DFT results

Task: estimate the r2SCAN meta-GGA result for Ce4OS4Cl2 [Cmc21].
Answer: magnetic moment 0.36 μB/atom

Q: What does r2SCAN meta-GGA give for La2CuZrO6 [P21/m]?
A: The magnetic moment is 0.00 μB/atom.